First-principles data

Q: What does r²SCAN+rVV10 give for wurtzite GaN with Sc on 16.7% of the cation sites ((0001) film at -2% biaxial strain, one quasi-random Ga40Sc8N48 cell) (remark: not checked against measurements)?
A: The electromechanical coupling factor kt² is 1.7 %.

Q: What does rev-vdW-DF2 give for adsorbed CH3C(C)CHC(C)CH3 on Ru(0001) with preadsorbed O at 9.8 atoms/nm² (A = 1.02 nm²)?
A: The minimum adsorbate–surface C–Ru distance is 2.00 Å and the maximum C-C bond length within the adsorbate is 1.50 Å.

Task: estimate the LAK on r²SCAN geometries result for an O atom (neighbours Ga at 1.86 Å (which has 4 O), Ga at 1.88 Å (5 O), Ga at 2.00 Å (6 O); H at 2.19 Å; 2.19 Å from the defect) at an O vacancy holding two H (charge 0; as two H on metals; the missing O was bonded to 4 Ga; nearest metals Ga at 1.8 Å, Ga at 2.1 Å, Ga at 2.2 Å, Ga at 2.3 Å and Ga at 3.2 Å) in amorphous Ga2O3 (remark: such values missed their lab check; a learned potential made the glass).
Answer: C_Q(¹⁷O) 4.88 MHz and ηQ 0.41

Task: estimate the HISS result for a Rh-for-Zr substitution in monoclinic O2Zr (μ_tot(q = -1) = 0 μB, μ_tot(q = -2) = 1 μB) (remark: one charge is never the lowest (negative U); the host also self-traps holes; such barriers missed their lab check, and real ones can be far lower).
Answer: classical activation energy for hole capture at charge -2, from the CC diagram 2.05 eV and Marcus barrier height for hole trapping at the defect with charge -2 1.60 eV

Task: estimate the optB88-vdW//rev-vdW-DF2 result for the reaction WBr5* + SiH3* → WBr4* + SiH3Br* on Si-terminated tetragonal WSi2(112) (remark: this method puts whole depositions too far uphill; the surface itself rearranges).
Answer: reaction energy for separately adsorbed reactants and products 0.66 eV

Task: estimate the ωB97M-V/SMD//B3LYP-D4 with no outer waters result for the aqueous conversion of [In(HS)(H2O)5]²⁺ (distorted octahedral, singlet) to [In(HS)(H2O)4]²⁺ (trigonal bipyramidal, singlet) (balanced by liquid water; ligand, in any protonation state: sulfide) (remark: not checked against measurements).
Answer: standard free energy change ΔG° at 25 °C 21.3 kJ mol⁻¹

Task: estimate the scalar-relativistic PBE0 result for an isolated pair of neutral Fe and Ag atoms (lowest electronic state found, relative to the separate atoms) (remark: not checked against measurements).
Answer: interatomic potential at 2.2 Å -0.560 eV

Q: What does detailed balance with unit sticking on optB88-vdW//rev-vdW-DF2 give for the C(CH3)CH2CH2CH2CH ring adsorbed on Ir(111) (remark: the same calculation in rev-vdW-DF2 missed its lab check on binding energies)?
A: The log10 of the rate constant for desorption in s⁻¹ at 200 °C is 3.7, the log10 of the rate constant for desorption in s⁻¹ at 300 °C is 6.3 and the log10 of the rate constant for desorption in s⁻¹ at 400 °C is 8.1.

Task: estimate the B3LYP-D4/C-PCM result for Si nitride Si-N bond cleavage by F⁻ (Si(OH)3-NHSiH3 cluster, water as solvent) (no further explicit waters, etchant at 1 mol/L, associative path) (remark: this method missed its lab check; with so few waters the separated reactants lie too high, so the etchant seems too reactive; ωB97M-V's Si-N barriers are far below those from measured etch rates).
Answer: ΔG at 25 °C from the lower to the upper of the two points defining the ωB97M-V barrier 79.3 kJ mol⁻¹

Task: estimate the CCSD(T)//ωB97X-D3(BJ) result for cleavage of the TaI4–I bond in gas-phase TaI5 (remark: not checked against measurements).
Answer: dissociation energy at 0 K 1.81 eV

Q: What does harmonic transition-state theory on r²SCAN+rVV10//rev-vdW-DF2 give for the reaction CoCp(CO)2* + H* → Co(CO)2* + CpH* on Co(0001) (remark: the same calculation in rev-vdW-DF2 missed its lab check on barriers; its magnetic state may differ from rev-vdW-DF2's; only an estimate, as no saddle converged)?
A: The log10 of the forward rate coefficient in s⁻¹ per surface site at 200 °C, for unit coverages of the reactants is -10.4, the log10 of the forward rate coefficient in s⁻¹ per surface site at 300 °C, for unit coverages of the reactants is -6.2, the log10 of the forward rate coefficient in s⁻¹ per surface site at 400 °C, for unit coverages of the reactants is -3.3 and the log10 kb (s⁻¹ per site, unit coverages) at 300 °C is -0.9.

Q: What does DFT-PBEsol give for D022 Al3Nb (after r2SCAN structural relaxation)?
A: The resistivity–mean free path product for transport along a, constant-λ approximation is 80.1 ×10⁻¹⁶ Ω m², the c-axis ρ₀λ figure of merit in the constant-mean-free-path approximation is 57.0 ×10⁻¹⁶ Ω m² and the ρ×λ figure of merit (constant mean free path, from the isotropic average of the conductivity tensor) is 70.6 ×10⁻¹⁶ Ω m².

Q: What does transition-state theory on optB88-vdW//r²SCAN+rVV10 give for acetone adsorbed on amorphous SiO2 with 4.1 OH/nm² (surface cell area 1.45 nm², p = 10 Pa) (remark: not checked against measurements; one patch of a glass that a learned potential made; the slab has a lower form)?
A: The log10 of the equilibrium fractional coverage by the intact molecule at 250 °C, ignoring reactions is -1.6.

Task: estimate the CCSD(T)//ωB97X-D3(BJ) result for the gas-phase dissociative electron attachment e⁻ + NiCl(OH) → Ni(OH)⁻ + Cl (remark: not checked against measurements; a ground state's spin is unsure).
Answer: thermochemical threshold Eth(0 K) 3.20 eV

Task: estimate the vdW-DF2 result for imidazole adsorbed on bare θ-TaN(0001), ending in Ta (associative (non-dissociative) adsorption at 1.12 nm⁻²) (remark: the same calculation in r2SCAN+rVV10 missed its lab check; the surface is metastable, as it has a lower form).
Answer: adsorbate binding energy Eb (more negative = stronger binding) -1.86 eV

Q: What does PBEsol at r²SCAN's lattice give for a C substitutional in Si (charge 0, Td symmetry, local vibrational mode: the only one, 3-fold degenerate)?
A: The ω_harm (64-site cell, 1 k-point) is 602 1/cm.